Computed values

| Crystal | Space group | Functional | Hill-averaged shear modulus G$_{H}$ [GPa] | Modulus of elasticity (Hill average) [GPa] | Elastic stiffness c11 [GPa] | Elastic stiffness c12 [GPa] | Elastic stiffness c13 [GPa] |
|---|---|---|---|---|---|---|---|
| AlCuTe$_{2}$ | I-42d, no. 122 | PBEsol | 25.63 | 67.01 | 80.15 | 46.38 | 47.12 |